First-principles data

With GGA-PBEsol, we obtain for the (100) surface plane of Ba$_{4}$CaF$_{10}$ (space group I4/m, no. 87) (9.5 Å thick layer) an ionization potential of 5.17 eV. Calculations on the (100) surface plane of CaAl$_{2}$Se$_{4}$ (space group I422, no. 97) (7.4 Å thick layer) with SCAN yield an ionization potential of 6.50 eV. Calculations on the (010) surface of Ag2SnSe3 (space group Cmc21) (11.0 Å film) with HSE yield an ionization potential of 5.95 eV. With HISS, we obtain for a nanosheet of InGaTe$_{2}$ (remark: doubtful) an ionization potential of 5.98 eV. Calculations on a nanosheet of ZnAs$_{2}$F$_{12}$ (space group P$\bar{1}$, no. 2) (2-layer-thick film) with LDA yield an ionization potential of 10.57 eV. Calculations on the (001) surface plane of CoAsTe (space group P2$_{1}$3, no. 198) (14.8 Å thick layer) with HISS yield an ionization potential of 5.65 eV. With HISS+SOC, we obtain for the (100) surface plane of Cs$_{2}$AgAuCl$_{6}$ (space group I4/mmm, no. 139) (10.8 Å thick layer) an ionization potential of 7.43 eV. With r²SCAN, we obtain for the (11-20) surface of CaMg2PBi (space group P3m1) (6.7 Å film) an ionization potential of 4.50 eV.